Computed values

compound; symmetry; case; functional; remark; formation energy per atom [eV per atom]
Y5SiTe5; C2/m; -; PBEsol; -; -1.4
MgZrN2; #62; -; optB86b-vdW; doubtful: it includes the strain energy of another functional's geometry; -1.5
Mg5ZnGe3O12; #1; -; SevenNet-l3i5 (machine-learned potential); -; -2.2
Ru6Ta5MoNi4; Fmm2; -; MACE-MPA-0 (machine-learned potential); -; -0.1
Te2As2S; #166; two-dimensional structure, 1L; LDA; -; -0.1
Sn3Ge3Se3STe2; #8; -; PET-OMat-S (machine-learned potential); -; -0.3
MgZnSe2; #33; -; optB88-vdW; doubtful: it includes the strain energy of another functional's geometry; -1.0
Cs2SbOF5; I4mm; -; SevenNet-0 (machine-learned potential); -; -2.4
Ag2Ga2SSe3; C2; -; HSE06; -; -0.6
CaMgP2Te5Se; #1; -; r²SCAN+D3(BJ); -; -0.6
Sn5CdTe3Se3; #1; -; optB88-vdW; doubtful: it includes the strain energy of another functional's geometry; -0.4
Ru6Co8CuAg; #1; -; PBEsol; -; 0.2